First-principles data

## CaH$_2$Mn$_2$NaO$_{12}$P$_3$ in C2/c
r²SCAN+U results
E$_f$: -2.45 eV/atom